Relaxed structures from a DFT study of these cases:
- a Ga dangling bond (backed by three N) with added F near the interface of Si3N4 on the polar faces of Al0.25Ga0.75N
- a Ga dangling bond (backed by three N) near the interface of Si3N4 on the polar faces of Al0.25Ga0.75N

They can include metastable forms and reference structures, such as a clean host or a free molecule. Learned potentials proposed many of the starting structures, and made any amorphous part.

A periodic cell (Al20FGa55H20N146Si50, charge +2), relaxed in r2SCAN:
292
Lattice="11.4786 0 0 -0.4415 11.4701 0 -0.3003 -0.2072 23.7841" pbc="T T T"
H 7.264 10.316 0.017
N 10.198 1.201 0.469
N 0.041 6.633 0.537
N 9.174 4.407 0.677
N 6.989 1.981 0.782
N 3.832 2.716 0.833
N 0.747 3.523 0.838
N 6.088 5.027 0.763
N 2.127 8.9 0.831
N 10.563 9.682 0.811
N 4.302 11.083 0.776
N 8.302 7.37 0.914
N 5.242 8.044 0.901
N 1.638 0.423 0.961
N 3.095 5.804 0.966
N 7.466 10.423 1
Ga 8.742 2.499 1.244
Ga 10.134 7.861 1.329
Al 9.247 10.967 1.308
Ga 6.538 0.276 1.427
Ga 3.372 0.898 1.446
Al 0.392 1.688 1.358
Ga 5.689 3.191 1.401
Ga 10.947 4.874 1.402
Ga 7.837 5.573 1.445
Al 4.776 6.275 1.448
Ga 1.778 7.06 1.378
Al 0.836 10.179 1.409
Ga 2.571 4.082 1.462
Ga 6.987 8.632 1.54
Ga 3.903 9.331 1.494
N 8.791 2.515 3.246
N 9.228 10.937 3.224
N 0.36 1.754 3.268
N 10.965 4.846 3.31
N 10.104 7.843 3.286
N 0.863 10.08 3.316
N 6.528 0.207 3.37
N 3.49 0.956 3.385
N 5.663 3.32 3.354
N 2.578 4.06 3.402
N 7.825 5.547 3.364
N 4.821 6.328 3.364
N 1.738 7.112 3.364
N 6.948 8.612 3.446
N 3.898 9.322 3.417
Ga 1.684 0.446 3.927
Ga 10.096 1.239 3.938
Ga 7 2.013 3.931
Ga 9.201 4.287 3.95
Al 3.043 5.831 3.931
Ga 10.546 9.649 3.924
Ga 3.906 2.755 3.99
Ga 0.803 3.519 3.965
Al 6.089 5.057 3.971
Ga -0.035 6.609 3.99
Ga 8.333 7.343 3.973
Al 5.218 8.08 4.01
Al 2.14 8.859 3.993
Ga 7.458 10.432 3.965
Ga 4.346 11.143 4.034
N 1.696 0.46 5.897
N 10.099 1.227 5.889
N 6.991 1.959 5.899
N 3.897 2.751 5.933
N 0.778 3.544 5.918
N 9.255 4.3 5.898
N 6.108 5.044 5.856
N 3 5.844 5.851
N -0.027 6.559 5.939
N 8.339 7.359 5.908
N 5.193 8.127 5.889
N 2.165 8.851 5.893
N 10.539 9.651 5.875
N 7.426 10.454 5.915
N 4.37 11.13 5.987
Al 6.554 0.213 6.523
Ga 8.765 2.5 6.509
Ga 5.676 3.261 6.527
Ga 2.569 4.053 6.52
Al 10.984 4.803 6.519
Ga 7.877 5.558 6.492
Ga 4.777 6.32 6.516
Al 1.722 7.095 6.492
Ga 10.115 7.873 6.526
Ga 6.98 8.641 6.497
Al 3.895 9.361 6.516
Ga 0.832 10.141 6.543
Ga 9.215 10.915 6.535
Ga 3.456 0.964 6.561
Ga 0.383 1.739 6.552
N 6.547 0.214 8.43
N 10.996 4.79 8.417
N 7.832 5.553 8.43
N 1.73 7.095 8.384
N 6.949 8.623 8.443
N 3.925 9.323 8.409
N 3.427 1.002 8.542
N 0.417 1.703 8.527
N 8.762 2.501 8.453
N 5.638 3.286 8.489
N 2.613 4.009 8.485
N 4.83 6.313 8.478
N 10.11 7.909 8.47
N 0.849 10.187 8.52
N 9.22 10.914 8.488
Ga 9.203 4.311 9.022
Al 6.114 5.034 9.044
Ga -0.037 6.602 9.023
Ga 8.319 7.359 9.007
Al 5.229 8.087 9.023
Ga 4.328 11.121 9.031
Al 1.705 0.45 9.145
Ga 10.088 1.234 9.106
Ga 6.987 1.998 9.084
Al 3.909 2.772 9.082
Ga 0.843 3.518 9.127
Ga 3.025 5.816 9.086
Ga 2.156 8.856 9.107
Ga 7.44 10.402 9.069
Ga 10.56 9.689 9.181
N 9.198 4.312 10.949
N 6.134 5.003 10.943
N -0.013 6.642 10.949
N 8.348 7.382 10.92
N 5.215 8.086 10.915
N 3.917 2.772 11.006
N 2.972 5.836 11.047
N 7.445 10.403 11.032
N 4.279 11.041 10.993
N 1.689 0.452 11.097
N 10.075 1.294 11.055
N 7.044 1.977 11.061
N 0.825 3.496 11.137
N 2.184 8.804 11.081
N 10.565 9.755 11.209
Ga 3.49 0.961 11.493
Ga 10.967 4.869 11.521
Ga 4.794 6.273 11.548
Ga 6.494 0.158 11.568
Al 8.792 2.578 11.574
Ga 5.696 3.239 11.637
Ga 7.87 5.622 11.57
Ga 10.101 7.9 11.594
Ga 6.99 8.596 11.557
Al 3.931 9.258 11.602
Al 0.349 1.713 11.659
Al 1.671 7.069 11.669
Ga 2.603 4.058 11.773
Ga 9.137 11.024 11.754
Ga 0.94 10.105 11.864
H 0.241 1.516 13.238
N 6.11 -0.038 13.394
F 3.91 1.237 13.429
N 8.936 2.948 13.383
N 6.975 8.285 13.45
N 10.785 5.202 13.451
N 8.068 5.777 13.494
N 5.003 6.111 13.458
N 9.989 7.812 13.493
N 1.399 7.138 13.552
N 4.054 8.691 13.558
N 5.594 3.157 13.728
N 2.973 4.268 13.684
N 9.017 -0.006 13.801
N 1.565 9.823 13.817
H -0.03 4.53 13.867
Si 9.139 4.565 13.932
H 6.565 3.381 13.966
Si 8.389 7.422 14.007
Si 5.487 7.629 14.045
H 4.258 9.626 13.95
Si -0.219 6.835 14.117
Si 4.599 4.646 14.223
Si 5.476 1.296 14.346
H 0.442 2.658 14.297
Si 2.382 8.342 14.313
H 9.318 10.972 14.349
Si 6.95 11.181 14.482
Si 8.813 1.718 14.554
N 0.539 3.397 15.009
N 7.212 1.374 15.094
Si 2.148 3.921 15.148
Si 0.882 10.599 15.109
N 1.512 0.804 15.378
N 10.658 10.645 15.533
N 9.188 4.328 15.603
N 3.332 2.761 15.743
N 8.462 7.861 15.715
N 4.642 0.458 15.776
N 10.072 1.838 15.767
N 5.686 7.653 15.758
N 6.574 10.175 15.788
N -0.385 6.795 15.871
Si 10.595 3.459 16.031
N 4.723 4.833 15.955
N 2.809 8.046 16.009
Si -0.125 0.807 16.131
Si 3.011 1.166 16.138
H 9.026 5.125 16.205
N 1.951 5.27 16.261
Si 7.033 8.59 16.298
N 1.275 10.019 16.748
Si 4.552 3.35 16.848
Si 9.801 7.588 16.752
Si 4.373 7.928 16.756
Si 5.264 10.876 16.776
H 6.405 2.041 16.905
Si 0.485 5.756 17.013
Si 3.451 5.401 17.063
Si -0.375 10.2 17.154
N 4.232 9.58 17.378
N 11.067 4.21 17.47
Si 2.497 9.167 17.46
N 5.686 2.34 17.572
H 6.81 6.044 17.693
N 2.576 1.355 17.788
N 10.295 8.916 17.799
N -0.148 0.319 17.862
N 9.399 6.438 17.949
N 6.849 0.118 18.032
N 4.058 6.706 17.959
N 7.077 8.767 18.011
H 1.922 0.665 18.135
N 3.497 4.004 18.056
N 0.603 6.747 18.449
H 8.743 2.139 18.507
Si 7.928 5.989 18.648
Si 7.369 10.359 18.739
Si 2.667 2.73 18.8
Si 10.059 3.883 18.912
Si 5.913 1.268 19.016
N 9.64 2.205 18.982
N 8.358 4.429 19.199
Si 10.566 6.513 19.234
N 2.105 8.847 19.19
Si 10.357 0.686 19.282
N 8.974 10.673 19.362
Si 10.105 9.302 19.498
Si 6.503 8.128 19.576
Si 4.277 6.282 19.684
N 4.979 -0.071 19.812
N 1.302 3.028 19.831
Si 1.605 7.267 19.797
N 10.937 4.977 19.934
N 3.824 2.295 19.964
N 5.426 4.904 20.01
N 2.566 5.859 20.13
N 7.504 6.865 20.104
N 4.895 7.924 20.13
N 6.401 2.479 20.22
N 9.894 7.774 20.179
N 6.64 9.755 20.178
Si 7.117 4.043 20.297
N 2.139 0.32 20.356
Si 1.715 10.065 20.435
Si 1.133 4.654 20.478
N -0.031 9.886 20.456
Si 3.772 0.738 20.649
Si 4.894 3.372 20.609
Si 4.782 9.734 20.666
Si 1.122 1.591 20.913
N 10.984 0.931 20.999
H -0.395 10.694 20.979
Si 8.691 7.372 21.338
N 0.693 7.365 21.407
H 0.166 8.239 21.378
N 3.132 9.878 21.53
Si 7.259 10.098 21.778
N 8.362 0.287 22.014
N 7.346 4.32 22.033
N 0.779 4.829 22.189
N 9.547 6.025 22.214
N 8.204 8.748 22.182
N 4.07 0.943 22.326
N 4.503 3.648 22.263
N 5.527 10.148 22.264
H 7.56 0.828 22.359
Si 9.803 1.256 22.378
N 1.663 2.288 22.401
N 10.108 3.037 22.373
H 5.467 6.138 22.386
Si -0.165 6.24 22.508
Si 8.956 4.401 22.691
Si 5.764 4.751 22.797
Si 4.048 10.83 22.814
Si 3.422 2.412 22.899
Si 0.365 3.348 22.9
H 1.904 8.671 23.594
H 10.208 9.45 23.571
H 7.94 7.322 23.688
H 4.974 7.899 23.664

A periodic cell (Al20FGa55H20N146Si50, charge +2), relaxed in r2SCAN:
292
Lattice="11.4786 0 0 -0.4415 11.4701 0 -0.3003 -0.2072 23.7841" pbc="T T T"
H 7.273 10.337 0.019
N 10.197 1.201 0.476
N 0.044 6.637 0.533
N 9.174 4.411 0.677
N 6.99 1.988 0.783
N 3.834 2.718 0.837
N 0.748 3.525 0.84
N 6.086 5.032 0.764
N 2.129 8.907 0.839
N 10.567 9.689 0.817
N 4.306 11.087 0.779
N 1.64 0.424 0.949
N 3.102 5.812 0.942
N 8.305 7.38 0.912
N 5.245 8.051 0.906
N 7.47 10.432 1.004
Ga 8.741 2.506 1.24
Ga 10.142 7.866 1.322
Al 9.252 10.973 1.311
Ga 6.538 0.287 1.424
Ga 3.362 0.899 1.442
Al 0.407 1.683 1.356
Ga 5.689 3.196 1.398
Ga 10.952 4.881 1.393
Ga 7.836 5.582 1.435
Al 4.764 6.28 1.444
Ga 1.794 7.058 1.366
Al 0.844 10.195 1.412
Ga 2.58 4.105 1.452
Ga 6.988 8.641 1.537
Ga 3.905 9.337 1.496
N 9.232 10.95 3.229
N 0.364 1.766 3.273
N 8.796 2.529 3.25
N 10.97 4.861 3.305
N 10.108 7.856 3.284
N 0.868 10.09 3.327
N 6.532 0.221 3.374
N 3.498 0.967 3.39
N 5.665 3.335 3.359
N 2.583 4.069 3.403
N 7.83 5.563 3.36
N 4.829 6.347 3.368
N 1.742 7.128 3.367
N 6.953 8.629 3.448
N 3.905 9.337 3.423
Ga 1.692 0.458 3.913
Ga 10.102 1.254 3.931
Ga 7.004 2.029 3.921
Ga 9.207 4.304 3.937
Al 3.048 5.845 3.912
Ga 10.552 9.662 3.918
Ga 3.907 2.767 3.983
Ga 0.809 3.534 3.951
Al 6.092 5.075 3.962
Ga -0.026 6.626 3.977
Ga 8.338 7.359 3.963
Al 5.223 8.095 4.01
Al 2.146 8.87 3.99
Ga 7.462 10.448 3.96
Ga 4.351 11.157 4.032
N 3.008 5.865 5.845
N 1.71 0.479 5.901
N 10.106 1.245 5.89
N 6.999 1.981 5.901
N 3.902 2.765 5.939
N 0.783 3.565 5.911
N 9.262 4.326 5.893
N 6.114 5.07 5.851
N -0.019 6.582 5.934
N 8.343 7.385 5.906
N 5.2 8.154 5.898
N 2.18 8.873 5.899
N 10.544 9.671 5.875
N 7.431 10.477 5.92
N 4.382 11.152 5.997
Al 6.563 0.238 6.516
Ga 0.394 1.761 6.531
Ga 8.776 2.526 6.488
Ga 5.681 3.288 6.507
Ga 2.575 4.075 6.501
Al 10.995 4.827 6.502
Ga 7.882 5.584 6.477
Ga 4.781 6.344 6.504
Al 1.731 7.117 6.478
Ga 10.122 7.891 6.513
Ga 6.987 8.666 6.494
Al 3.905 9.389 6.522
Ga 0.84 10.158 6.526
Ga 9.22 10.933 6.527
Ga 3.469 0.979 6.56
N 6.562 0.252 8.439
N 8.778 2.537 8.44
N 11.012 4.819 8.403
N 7.837 5.59 8.421
N 1.741 7.126 8.376
N 3.94 9.367 8.433
N 0.429 1.726 8.512
N 5.645 3.325 8.474
N 2.62 4.035 8.473
N 4.835 6.349 8.474
N 10.117 7.93 8.463
N 6.956 8.66 8.453
N 0.857 10.204 8.508
N 9.224 10.933 8.493
N 3.45 1.014 8.578
Ga 6.999 2.053 9.043
Ga 9.217 4.355 8.991
Al 6.12 5.073 9.028
Ga -0.025 6.629 9.008
Ga 8.328 7.391 8.999
Al 5.237 8.117 9.025
Al 1.703 0.465 9.119
Ga 10.1 1.26 9.072
Al 3.919 2.809 9.062
Ga 0.851 3.542 9.107
Ga 3.03 5.843 9.071
Ga 2.165 8.882 9.102
Ga 7.442 10.437 9.073
Ga 4.369 11.148 9.058
Ga 10.574 9.703 9.161
N 9.215 4.37 10.917
N 6.137 5.05 10.93
N -0.001 6.674 10.937
N 8.352 7.429 10.918
N 5.222 8.126 10.921
N 10.08 1.315 11.026
N 7.064 2.074 11.021
N 3.925 2.807 10.987
N 2.974 5.866 11.028
N 1.69 0.463 11.07
N 0.828 3.513 11.122
N 2.206 8.843 11.081
N 7.43 10.466 11.073
N 4.366 11.098 11.12
N 10.584 9.768 11.194
Ga 3.479 0.997 11.386
Al 8.822 2.636 11.5
Ga 10.985 4.9 11.503
Ga 4.789 6.311 11.534
Ga 6.566 0.317 11.585
Al 0.355 1.73 11.63
Ga 5.691 3.299 11.621
Ga 7.876 5.662 11.555
Ga 10.113 7.919 11.596
Ga 6.992 8.631 11.557
Al 3.944 9.285 11.625
Al 1.681 7.097 11.663
Ga 9.173 11.028 11.695
Ga 2.597 4.094 11.764
Ga 0.952 10.123 11.872
H 0.219 1.471 13.204
N 8.978 2.959 13.31
F 3.779 1.136 13.394
N 10.799 5.207 13.438
N 4.991 6.171 13.437
N 8.073 5.797 13.477
N 1.398 7.154 13.536
N 10.002 7.832 13.493
N 6.984 8.351 13.465
N 6.345 0.586 13.622
N 2.959 4.275 13.644
N 4.063 8.745 13.578
N 5.516 3.214 13.712
N 9.038 -0.067 13.774
H -0.015 4.535 13.848
N 1.567 9.837 13.817
Si 9.149 4.583 13.901
H 6.494 3.351 13.979
Si 8.405 7.438 14.003
Si 5.487 7.66 14.05
Si -0.21 6.842 14.11
H 4.193 9.646 14.058
Si 4.551 4.723 14.189
H 0.445 2.613 14.273
Si 2.366 8.341 14.322
H 9.364 10.928 14.321
Si 8.917 1.68 14.397
Si 5.002 1.525 14.476
Si 7.016 11.066 14.541
N 7.208 1.325 14.881
N 0.556 3.343 14.989
Si 2.18 3.868 15.087
Si 0.871 10.593 15.11
N 1.483 0.801 15.388
N 10.645 10.623 15.532
N 3.511 2.59 15.604
N 9.184 4.304 15.564
N 10.045 1.808 15.701
N 8.463 7.854 15.714
N 4.573 0.349 15.801
N 5.674 7.633 15.76
N 6.532 10.132 15.804
N 4.678 4.811 15.923
N -0.384 6.771 15.859
Si 10.59 3.434 15.998
N 2.787 8.026 16.004
Si -0.151 0.786 16.13
Si 2.958 1.1 16.215
H 9.026 5.092 16.179
N 1.942 5.199 16.228
Si 7.026 8.533 16.327
Si 4.569 3.325 16.83
Si 9.811 7.568 16.751
Si 4.348 7.895 16.758
N 1.278 10.026 16.752
Si 5.219 10.823 16.817
H 6.464 2.048 16.947
Si 3.427 5.365 17.046
Si 0.487 5.714 16.996
Si -0.378 10.188 17.161
N 11.056 4.165 17.444
N 4.224 9.527 17.411
Si 2.483 9.138 17.464
N 5.711 2.339 17.564
H 6.814 6.03 17.685
N 2.503 1.369 17.808
N 10.295 8.902 17.795
N -0.172 0.32 17.851
N 9.399 6.411 17.931
N 4.037 6.665 17.949
N 6.827 0.096 18.016
N 3.479 3.945 17.995
N 7.077 8.746 18.019
H 1.834 0.698 18.164
N 0.606 6.719 18.421
Si 7.929 5.977 18.647
Si 7.357 10.344 18.743
Si 2.664 2.724 18.818
Si 10.048 3.864 18.891
Si 5.891 1.263 19.024
N 9.627 2.19 18.966
H 8.621 2.168 19.091
N 8.351 4.416 19.2
Si 10.568 6.49 19.22
N 2.086 8.828 19.189
Si 10.345 0.67 19.289
N 8.965 10.658 19.355
Si 10.099 9.278 19.503
Si 6.494 8.104 19.59
Si 4.264 6.258 19.684
N 4.97 -0.088 19.805
N 1.31 3.014 19.844
Si 1.597 7.243 19.789
N 3.858 2.264 19.933
N 10.93 4.954 19.912
N 5.413 4.878 20
N 2.557 5.831 20.116
N 7.494 6.839 20.101
N 4.882 7.901 20.125
N 6.423 2.466 20.223
N 9.893 7.748 20.162
N 6.629 9.737 20.178
Si 7.101 4.058 20.3
N 2.13 0.309 20.363
N -0.041 9.879 20.445
Si 1.705 10.05 20.437
Si 1.115 4.639 20.478
Si 4.904 3.345 20.618
Si 3.765 0.714 20.652
Si 4.771 9.716 20.667
Si 1.115 1.576 20.928
N 10.979 0.91 21.01
H -0.402 10.687 20.971
Si 8.695 7.355 21.325
N 0.701 7.35 21.399
H 0.162 8.215 21.358
N 3.129 9.873 21.526
Si 7.255 10.082 21.778
N 8.36 0.274 22.013
N 7.337 4.325 22.034
N 0.767 4.82 22.184
N 9.547 6.017 22.209
N 8.205 8.734 22.166
N 4.067 0.937 22.325
N 4.501 3.634 22.261
N 5.521 10.134 22.263
H 7.556 0.816 22.355
Si 9.8 1.245 22.39
N 1.661 2.284 22.405
N 10.101 3.026 22.375
H 5.446 6.132 22.379
Si -0.164 6.235 22.503
Si 8.953 4.397 22.688
Si 5.753 4.749 22.799
Si 4.046 10.825 22.817
Si 3.416 2.404 22.905
Si 0.362 3.343 22.902
H 1.907 8.685 23.602
H 10.223 9.463 23.577
H 7.946 7.336 23.686
H 4.973 7.906 23.67

A periodic cell (Al20FGa55H20N146Si50, charge +1, net moment 1 μB), relaxed in r2SCAN:
292
Lattice="11.4786 0 0 -0.4415 11.4701 0 -0.3003 -0.2072 23.7841" pbc="T T T"
H 7.272 10.325 0.018
N 10.197 1.204 0.473
N 0.042 6.636 0.538
N 9.174 4.412 0.679
N 6.99 1.985 0.783
N 3.832 2.718 0.836
N 0.749 3.526 0.839
N 6.089 5.031 0.766
N 2.127 8.903 0.837
N 10.564 9.686 0.815
N 4.304 11.085 0.778
N 1.637 0.422 0.945
N 3.101 5.809 0.944
N 8.304 7.376 0.915
N 5.244 8.047 0.906
N 7.468 10.428 1.003
Ga 8.742 2.503 1.238
Ga 10.14 7.863 1.324
Al 9.25 10.972 1.306
Ga 6.537 0.283 1.421
Ga 3.36 0.898 1.437
Al 0.405 1.683 1.351
Ga 5.688 3.193 1.395
Ga 10.951 4.878 1.396
Ga 7.835 5.577 1.44
Al 4.764 6.275 1.444
Ga 1.792 7.054 1.367
Al 0.841 10.192 1.408
Ga 2.579 4.101 1.453
Ga 6.987 8.637 1.536
Ga 3.903 9.335 1.492
N 8.793 2.521 3.249
N 9.23 10.942 3.227
N 0.361 1.759 3.269
N 10.967 4.851 3.308
N 10.105 7.848 3.285
N 0.864 10.082 3.321
N 6.529 0.211 3.371
N 3.494 0.959 3.385
N 5.663 3.326 3.356
N 2.579 4.061 3.403
N 7.827 5.553 3.363
N 4.827 6.335 3.368
N 1.738 7.118 3.367
N 6.95 8.619 3.446
N 3.9 9.327 3.419
Ga 1.687 0.45 3.913
Ga 10.1 1.246 3.932
Ga 7.001 2.019 3.922
Ga 9.205 4.293 3.942
Al 3.045 5.835 3.915
Ga 10.549 9.653 3.919
Ga 3.904 2.759 3.983
Ga 0.807 3.524 3.957
Al 6.09 5.064 3.965
Ga -0.029 6.615 3.982
Ga 8.336 7.348 3.966
Al 5.219 8.084 4.007
Al 2.14 8.861 3.989
Ga 7.459 10.439 3.959
Ga 4.347 11.148 4.029
N 3.003 5.85 5.845
N 1.701 0.466 5.896
N 10.102 1.232 5.888
N 6.994 1.965 5.899
N 3.899 2.754 5.933
N 0.779 3.55 5.915
N 9.258 4.308 5.895
N 6.111 5.051 5.853
N -0.025 6.565 5.937
N 8.341 7.367 5.906
N 5.196 8.136 5.89
N 2.17 8.857 5.895
N 10.541 9.656 5.874
N 7.428 10.461 5.917
N 4.375 11.136 5.99
Al 6.557 0.22 6.519
Ga 0.388 1.746 6.543
Ga 8.77 2.508 6.498
Ga 5.676 3.269 6.516
Ga 2.572 4.06 6.511
Al 10.988 4.809 6.511
Ga 7.879 5.565 6.485
Ga 4.778 6.326 6.508
Al 1.726 7.1 6.483
Ga 10.118 7.878 6.52
Ga 6.983 8.648 6.492
Al 3.898 9.369 6.515
Ga 0.836 10.147 6.534
Ga 9.219 10.921 6.528
Ga 3.46 0.969 6.558
N 6.552 0.224 8.434
N 8.769 2.512 8.445
N 11.002 4.797 8.411
N 7.833 5.562 8.425
N 1.733 7.103 8.377
N 6.951 8.631 8.443
N 3.929 9.334 8.415
N 0.422 1.708 8.521
N 5.64 3.297 8.48
N 2.616 4.015 8.479
N 4.832 6.322 8.472
N 10.113 7.915 8.466
N 0.852 10.192 8.514
N 9.224 10.918 8.486
N 3.435 1.004 8.552
Ga 9.209 4.324 9.012
Al 6.116 5.045 9.039
Ga -0.032 6.608 9.018
Ga 8.323 7.366 9.004
Al 5.231 8.092 9.022
Ga 4.338 11.126 9.037
Al 1.705 0.453 9.138
Ga 10.093 1.241 9.092
Ga 6.991 2.019 9.064
Al 3.912 2.783 9.078
Ga 0.847 3.525 9.122
Ga 3.026 5.823 9.082
Ga 2.157 8.861 9.105
Ga 7.445 10.407 9.064
Ga 10.567 9.691 9.176
N 9.204 4.328 10.938
N 6.135 5.014 10.937
N -0.01 6.649 10.943
N 8.35 7.392 10.916
N 5.217 8.095 10.913
N 10.077 1.298 11.043
N 7.051 2.009 11.039
N 3.92 2.781 10.999
N 2.97 5.846 11.034
N 7.447 10.415 11.037
N 4.304 11.05 11.031
N 1.691 0.454 11.089
N 0.824 3.499 11.13
N 2.188 8.814 11.078
N 10.573 9.758 11.203
Ga 6.524 0.207 11.534
Ga 3.486 0.975 11.464
Al 8.802 2.595 11.548
Ga 10.973 4.876 11.52
Al 0.351 1.718 11.649
Ga 5.693 3.257 11.639
Ga 7.87 5.632 11.571
Ga 4.788 6.279 11.55
Ga 10.105 7.903 11.598
Ga 6.99 8.599 11.556
Al 3.931 9.256 11.608
Al 1.673 7.075 11.672
Ga 9.152 11.022 11.735
Ga 2.597 4.074 11.79
Ga 0.947 10.107 11.879
H 0.226 1.492 13.224
N 6.203 0.154 13.408
F 3.891 1.21 13.424
N 8.953 2.949 13.357
N 10.792 5.203 13.449
N 4.999 6.128 13.449
N 6.977 8.303 13.45
N 8.072 5.78 13.489
N 1.39 7.155 13.543
N 9.992 7.824 13.492
N 4.058 8.711 13.559
N 5.57 3.17 13.729
N 2.948 4.278 13.661
N 9.032 -0.019 13.808
N 1.572 9.838 13.816
H -0.019 4.536 13.869
Si 9.145 4.573 13.923
H 6.537 3.395 13.982
Si 8.395 7.425 14.004
Si 5.488 7.629 14.045
H 4.224 9.624 14.006
Si -0.218 6.844 14.116
Si 4.549 4.676 14.211
H 0.438 2.642 14.296
Si 2.372 8.342 14.32
Si 5.355 1.361 14.383
H 9.347 10.967 14.353
Si 8.877 1.713 14.509
Si 6.98 11.158 14.518
N 0.542 3.38 15.004
N 7.232 1.374 15.067
Si 2.167 3.892 15.123
Si 0.884 10.605 15.112
N 1.505 0.809 15.38
N 10.658 10.644 15.534
N 9.184 4.312 15.59
N 3.376 2.72 15.706
N 8.459 7.862 15.712
N 4.629 0.43 15.777
N 10.073 1.831 15.756
N 5.679 7.656 15.755
N 6.557 10.168 15.789
N 4.693 4.839 15.943
N -0.391 6.791 15.866
Si 10.601 3.458 16.026
N 2.798 8.046 16.003
Si -0.117 0.804 16.142
Si 2.992 1.169 16.168
H 9.016 5.103 16.199
N 1.939 5.247 16.244
Si 7.028 8.576 16.307
Si 4.529 3.349 16.84
Si 9.8 7.585 16.752
Si 4.359 7.923 16.752
N 1.276 10.024 16.75
Si 5.242 10.858 16.794
H 6.41 2.066 16.93
Si 0.489 5.749 17.006
Si 3.429 5.395 17.057
Si -0.376 10.197 17.157
N 4.232 9.566 17.394
N 11.06 4.206 17.464
Si 2.495 9.16 17.46
N 5.683 2.363 17.577
H 6.806 6.047 17.69
N 2.565 1.356 17.804
N 10.29 8.916 17.796
N -0.16 0.319 17.86
N 9.392 6.432 17.939
N 6.843 0.126 18.022
N 4.043 6.701 17.954
N 7.076 8.77 18.011
N 3.482 4.003 18.051
H 1.999 0.628 18.212
N 0.6 6.746 18.438
H 8.696 2.149 18.603
Si 7.922 5.991 18.649
Si 7.364 10.363 18.74
Si 2.662 2.737 18.803
Si 10.053 3.886 18.91
Si 5.9 1.28 19.018
N 9.637 2.207 18.98
N 8.347 4.427 19.195
Si 10.562 6.511 19.226
N 2.096 8.848 19.192
Si 10.352 0.686 19.285
N 8.969 10.673 19.361
Si 10.101 9.296 19.502
Si 6.495 8.125 19.58
Si 4.266 6.277 19.681
N 4.971 -0.065 19.808
N 1.292 3.029 19.83
Si 1.597 7.266 19.797
N 10.924 4.977 19.93
N 3.817 2.298 19.971
N 5.418 4.904 20.016
N 2.557 5.859 20.129
N 7.493 6.861 20.102
N 4.886 7.924 20.127
N 6.399 2.48 20.229
N 9.894 7.769 20.171
N 6.632 9.757 20.175
Si 7.105 4.051 20.298
N 2.134 0.32 20.367
Si 1.709 10.064 20.439
Si 1.118 4.655 20.474
N -0.037 9.891 20.452
Si 4.89 3.372 20.614
Si 3.767 0.739 20.654
Si 4.774 9.735 20.663
Si 1.119 1.596 20.916
N 10.981 0.934 21.001
H -0.397 10.703 20.97
Si 8.69 7.373 21.326
N 0.7 7.37 21.413
H 0.157 8.233 21.372
N 3.131 9.881 21.531
Si 7.256 10.097 21.775
N 8.361 0.287 22.014
N 7.343 4.326 22.035
N 0.77 4.832 22.186
N 9.544 6.032 22.216
N 8.202 8.749 22.174
H 7.557 0.832 22.349
N 4.068 0.945 22.33
N 4.502 3.65 22.268
N 5.524 10.149 22.263
Si 9.801 1.259 22.378
N 1.663 2.297 22.399
N 10.104 3.038 22.378
H 5.465 6.144 22.392
Si -0.166 6.245 22.503
Si 8.954 4.407 22.688
Si 5.759 4.755 22.798
Si 4.046 10.832 22.814
Si 3.419 2.415 22.9
Si 0.366 3.353 22.9
H 1.903 8.677 23.599
H 10.215 9.457 23.575
H 7.945 7.327 23.688
H 4.972 7.901 23.669
